the (11-20) trigonal Sn$_{4}$InCu$_{2}$Au surface (P-3m1) (10.8 Å film) was studied in DFT (r2SCAN), where its mean nearest-neighbour (NN) spacing equals 2.665 Å, its geometric slab thickness excluding atomic radii equals 9.097 Å and its min. internuclear distance equals 2.605 Å.
Within DFT-PBEsol, the (10-10) hexagonal Ga$_{2}$Au$_{3}$Pd$_{3}$ surface (P-62m) (12.2 Å film) is found to have a surface energy of 1.35 J m⁻².
CuAgPbTe3 (P1) was studied in AM05, where its DOS within ~0.4 eV of E$_{F}$ equals 0.512 states/eV per atom.
A B-for-Cu substitution in chalcopyrite copper gallium diselenide (site fraction 1/8) was studied in DFT (r2SCAN), where its a equals 5.642 Å, its lattice parameter c equals 10.93 Å, its mean distance between the dopant and its 4 nearest neighbours equals 2.103 Å and its atomic volume change ΔΩ/Ω$_{0}$ equals -0.479 %.